Simulation summary

At the DFT-LDA level, the Hf-V-Ga compound HfVGa (#129) shows a density of electronic states g(E) within roughly 0.2 eV on either side of the Fermi level of 0.893 states/eV per atom.
At the DFT-LDA level, a sheet of TaWS3Te (Cm) (1 layer) (remark: doubtful) shows a vacuum work function of 5.82 eV.
According to DFT-LDA, Cu_Pt in a sheet of PtPdTe3S (1 out of 4) has a substitution energy of 1.20 eV.
At the rVV10 level, Si_S (site 3 of 3) in tantalum palladium sulfide (Ta2PdS6) (#12) (1 out of 18) shows a substitution energy of 2.52 eV.
According to HSE06 hybrid DFT, the (010) face of cesium potassium bromide (CsK2Br3) (#71) (3.4 Å thick film) has a computed minimum vertical band gap of 5.219 eV.
At the DFT-LDA level, Mn_Fe in FeAsO4 (#2) (1 out of 10) (remark: doubtful: it includes the strain energy of another functional's geometry) shows a substitution energy of -1.00 eV.
According to HSE06 hybrid DFT, v_S× (next to 1 Mo and 2 Nb) in a sheet of vanadium molybdenum niobium sulfide (VMoNbS6) (relative to the pure elements, supercell of 27 atoms) (remark: doubtful: it includes the strain energy of another functional's geometry) has an E_f of 3.09 eV.
At the HSE06 hybrid DFT level, the (10-11) surface of Zr6Mn7 (R-3m) (8.4 Å film) (remark: doubtful: the cells may be in different spin or electronic states, so their differences needn't come from the stated change) shows a vacuum work function of 3.41 eV.
At the PET-MAD-S 1.6 (machine-learned potential) level, the Ga2Al2AsSb3(010) surface (#8) (8.5 Å thick film) shows an E_surf of 0.63 J/m^2.
At the vdW-DF-cx level, the Hf-V-Zn compound Hf3VZn8 (#8) shows a density of electronic states g(E) within roughly 0.4 eV on either side of the Fermi level of 0.698 states/eV per atom, a near-EF spin polarization of -19.38 % and a largest atomic spin magnetic moment of 2.059 μ_B.
At the r2SCAN meta-GGA level, magnesium lanthanum manganese carbide (MgLa2MnC) (#123) shows a lattice parameter a of 5.511 Å and a unit-cell edge length c of 3.892 Å.
According to HSE06 hybrid DFT, gold tin indium selenide (AuSnInSe3) (#63) has a lattice parameter a of 3.999 Å, a b lattice parameter of 14.62 Å, a unit-cell edge length c of 10.71 Å, a mass density of 7.080 g/cm³, a nearest-neighbor distance averaged over all atoms of 2.609 Å and a shortest nearest-neighbor distance of 2.455 Å.
At the MACE-MPA-0 (machine-learned potential) level, the (100) face of magnesium silver aluminum sulfide (Mg2AgAlS4) (#121) (5.7 Å thick film) shows an E_surf of 0.80 J/m^2.
At the r2SCAN meta-GGA level, Y4SbBi3 (#13) (remark: doubtful) shows a density of electronic states g(E) within roughly 0.4 eV on either side of the Fermi level of 0.110 states/eV per atom.
According to HISS, InGa3N3As (#8) has a computed Eg of 0.00 eV.
According to r²SCAN+SOC, Zr_Pd in delafossite PdCoO2 (#166) (1 out of 7) has a substitution energy of -3.65 eV.
According to HSE06 hybrid DFT, the (110) face of Zr-Au-Ga compound ZrAuGa (#62) (3.4 Å thick film) (remark: doubtful: it includes the strain energy of another functional's geometry) has an E_surf of 1.64 J/m^2.
At the DFT (PBEsol) level, As_Se (next to 2 Bi, 3 In and 1 La) in lanthanum indium bismuth selenide (LaIn2BiSe4) (#10) (1 out of 16) shows a substitution energy of 1.09 eV.
According to HSE06 hybrid DFT, Ti_In (site 3 of 4) in yttrium scandium indium nitride (Y3ScIn4N8) (#8) (1 out of 8) has a substitution energy of -2.84 eV.
At the DFT-LDA level, the (110) surface of MgC2 (P42/mnm) (13.9 Å film) shows an ionization potential of 6.58 eV.
At the SevenNet-0 (machine-learned potential) level, the (010) face of barium arsenide (BaAs3) (#14) (11.7 Å thick film) shows an E_surf of 0.27 J/m^2.
According to PBEsol+DMFT, zirconium titanium arsenide (ZrTiAs) (#139) has a largest lasting magnetic moment of any d shell in the paramagnetic regime of 0.217 μ_B, an instantaneous d-shell moment (maximum over sites) of 1.644 μ_B and a mass enhancement m*/m of 1.201.
At the r2SCAN meta-GGA level, the (11-20) face of sodium gallium silicide (NaGaSi) (#194) (6.1 Å thick film) shows a vacuum work function of 4.33 eV.
At the DFT (PBEsol) level, Mn_Ni in hexagonal close-packed Ni (1 out of 36) shows a density of electronic states g(E) within roughly 0.4 eV on either side of the Fermi level of 1.563 states/eV per atom, a near-EF spin polarization of -64.85 %, a total magnetization of the cell of 25.86 μ_B and a largest atomic spin magnetic moment of 3.020 μ_B.
According to DFT (PBEsol), the (101) face of Y-Sc-Rh compound Y5Sc4Rh4 (#87) (3.9 Å thick film) has an E_surf of 1.16 J/m^2.
At the HSE06 hybrid DFT level, Hf_Ga in hexagonal YGaO3 (#185) (1 out of 6) shows a computed E_LUMO − E_HOMO of 0.000 eV.
At the r2SCAN meta-GGA level, Na_Mg in rocksalt MgO (1 out of 16) shows a lattice parameter a of 4.217 Å, an average distance from the impurity site to the 6 nearest atoms of 2.210 Å and an atomic volume change ΔΩ/Ω0 of 1.597 %.
At the DFT (PBEsol) level, Ba4Y4SbAs3 (#38) shows a density of electronic states g(E) within roughly 0.4 eV on either side of the Fermi level of 1.040 states/eV per atom and a mixing energy relative to BaYAs and BaYSb in the I4/mmm structure of 9.255 meV per atom.
According to rVV10, zinc mercury sulfide (Zn5HgS6) (#1) has a bulk modulus B0 of 65 GPa.
According to HSE12s, a (001) film of CsAuTe (about 14 Å thick, with Rb for the outermost Cs) has a computed Eg of 1.80 eV.
According to HSE06 hybrid DFT, the (100) face of Ba-Zn-Al-Sn compound BaZn2AlSn (#107) (11.5 Å thick film) has a computed Eg of 0.00 eV.
At the TM level, strontium titanium boride (SrTiB4) (#65) shows a density of electronic states g(E) within roughly 0.4 eV on either side of the Fermi level of 0.326 states/eV per atom.